DFT results

formula & symmetry & case & method & volume [Å³/atom] \\
\hline
Hf4NbN4 & I4/m, #87 & pressure: 10 GPa & r²SCAN & 12.0 \\
NiAgCu6 & P2/m & - & r2SCAN+rVV10 & 11.9 \\